Calculated properties

| Crystal | Symmetry | Theory | Shear elastic modulus [GPa] | Young's modulus E [GPa] | lab value |
|---|---|---|---|---|---|
| InTe | Fm-3m | r2SCAN+rVV10 | 16 | 42 | - |
| TiCrSi | No. 129 | DFT-r2SCAN | 63 | 162 | - |
| P2O5 | No. 150 | r2SCAN+rVV10 | 40 | 91 | P2O5 (amorphous): shear modulus = 12.1 GPa, Young's modulus = 31.3 GPa (293 K) |
| Os2TiGe | Fm-3m | DFT-r2SCAN | 133 | 344 | - |
| NaMn2AlTe4 | No. 121 | r2SCAN+rVV10 | 9 | 26 | - |
| Cs2AuBrF8 | No. 71 | r2SCAN+rVV10 | 11 | 30 | - |
| MoRu2H3 | No. 156 | DFT-r2SCAN | 155 | 392 | - |
| GdFeO3-type BiRhO3 | - | r2SCAN+rVV10 | 70 | 189 | - |